tetragonal GaBP₂ (space group P-4m2), pressurized to 2 GPa | PBEsol on HSE06 bands with spin–orbit coupling (remark: doubtful) | μ_e,ab (300 K) 1069 cm² V⁻¹ s⁻¹ | μ_h (300 K, directional average) 790.5 cm² V⁻¹ s⁻¹ | out-of-plane (c-axis) hole mobility at 300 K 889.8 cm² V⁻¹ s⁻¹